KInSe2 [I4/mcm]
functional: DFT-r2SCAN
ρ: 4.49 g/cm³
energy relative to the most stable decomposition products: -75 meV per atom
cohesion energy: 3.19 eV/atom

monoclinic GeI2Cl2 [C2/c]
functional: r2SCAN+rVV10
ρ: 3.65 g/cm³
energy relative to the most stable decomposition products: 15 meV per atom
cohesion energy: 2.63 eV/atom

rhombohedral AlSiTe [R-3m]
functional: r2SCAN+rVV10
ρ: 3.73 g/cm³
energy relative to the most stable decomposition products: 0 meV per atom
cohesion energy: 3.98 eV/atom

hexagonal YNi4Ga6 [P-6m2]
functional: DFT-r2SCAN
ρ: 7.74 g/cm³
energy relative to the most stable decomposition products: 59 meV per atom
cohesion energy: 4.08 eV/atom
N(EF): 0.45 per eV per atom